[r2SCAN+D3(BJ)] AgCN4H4 (P-1), Hg_Ag center, 1 in 4: unit cell dimension a = 5.724 angstrom, unit cell dimension b = 5.965 angstrom, length of lattice vector c = 6.361 angstrom, mean distance between the dopant and its 2 nearest neighbours = 2.511 angstrom, per-atom volume change ΔV/V_0 = 3.392 %
[DFT (r2SCAN)] GaInCuAgSe4 (I-4), Pb_Cu center, 1 in 4: unit cell dimension a = 6.009 angstrom, length of lattice vector c = 11.53 angstrom, mean distance between the dopant and its 4 nearest neighbours = 2.907 angstrom, per-atom volume change ΔV/V_0 = 5.235 %
[DFT (PBEsol)] WNaKO2F4 (P4/nmm): unit cell dimension a = 6.014 angstrom, length of lattice vector c = 8.306 angstrom
[DFT (r2SCAN)] AgPdCa4 (P4/mcc): unit cell dimension a = 7.317 angstrom, length of lattice vector c = 6.583 angstrom, density = 3.530 g/cc, average nearest-neighbour interatomic distance = 3.094 angstrom, closest atom–atom distance = 3.065 angstrom
[r2SCAN+D3(BJ)] ReVW2S8 (Pmm2), Br_S center (site 4 of 4), 1 in 16: unit cell dimension a = 3.157 angstrom, unit cell dimension b = 12.41 angstrom, length of lattice vector c = 5.479 angstrom, mean distance between the dopant and its 3 nearest neighbours = 2.586 angstrom, per-atom volume change ΔV/V_0 = 1.837 %
[DFT (r2SCAN)] rock-salt indium monoarsenide (Fm-3m), Co_In center, 1 in 27: unit cell dimension a = 5.669 angstrom, mean distance between the dopant and its 6 nearest neighbours = 2.416 angstrom, per-atom volume change ΔV/V_0 = -0.840 %
[DFT (r2SCAN)] AlRu6Zr5 (C2/m), Ta_Zr center (site 3 of 3), 1 in 10: unit cell dimension a = 7.867 angstrom, unit cell dimension b = 13.63 angstrom, length of lattice vector c = 4.533 angstrom, mean distance between the dopant and its 8 nearest neighbours = 2.738 angstrom, per-atom volume change ΔV/V_0 = -0.825 %
[DFT (r2SCAN)] Al2In5As6Sb (Cm): unit cell dimension a = 30.58 angstrom, unit cell dimension b = 4.271 angstrom, length of lattice vector c = 6.036 angstrom
[DFT (r2SCAN)] La2MnAu3Ge4 (P-4m2): unit cell dimension a = 4.411 angstrom, length of lattice vector c = 10.71 angstrom
[DFT (r2SCAN)] TiCu2 (P63/mmc): unit cell dimension a = 4.850 angstrom, length of lattice vector c = 7.912 angstrom
[DFT (r2SCAN)] SnZn5Y6 (Immm): unit cell dimension a = 5.087 angstrom, unit cell dimension b = 7.195 angstrom, length of lattice vector c = 15.30 angstrom
[DFT (r2SCAN)] Zn2CdS3 (P31m), Se_S center (next to 2 Cd and 2 Zn), 1 in 18: unit cell dimension a = 6.805 angstrom, length of lattice vector c = 6.456 angstrom, mean distance between the dopant and its 4 nearest neighbours = 2.504 angstrom, per-atom volume change ΔV/V_0 = 0.788 %
[DFT (PBEsol)] NiPt3Co3 (R3m), Pd_Pt center (next to 3 Ni and 9 Pt), 16.7% Pd: unit cell dimension a = 2.645 angstrom, length of lattice vector c = 44.07 angstrom, mean distance between the dopant and its 12 nearest neighbours = 2.681 angstrom, per-atom volume change ΔV/V_0 = -0.406 %
[DFT (r2SCAN)] AlZnLa (P4/nmm), In_Al center, 1 in 8: unit cell dimension a = 4.373 angstrom, length of lattice vector c = 7.489 angstrom, mean distance between the dopant and its 4 nearest neighbours = 2.775 angstrom, per-atom volume change ΔV/V_0 = 1.408 %
[DFT (r2SCAN)] Sn2Ru (I4/mcm), Y_Ru center, 1 in 8: unit cell dimension a = 6.514 angstrom, length of lattice vector c = 5.827 angstrom, mean distance between the dopant and its 10 nearest neighbours = 3.014 angstrom, per-atom volume change ΔV/V_0 = 5.257 %
[r2SCAN+D3(BJ)] Pt2S3Se (Pm): unit cell dimension a = 5.145 angstrom, unit cell dimension b = 3.592 angstrom, length of lattice vector c = 6.224 angstrom